Compound & Space group & System & Theory & Energy release (−ΔE) on reactive uptake of H2 [eV per molecule] & First-step H2 uptake by mass [%] \\
\hline
Y12Ni6Bi & Im-3 & species: H2 & DFT (r2SCAN) & 2.29 & 0.50 \\
Hf3Ge & P4_2/n & species: H2 & DFT (r2SCAN) & 1.78 & 0.17 \\
Y2Ru & I4/mcm & species: H2 & DFT (r2SCAN) & 2.09 & 0.36 \\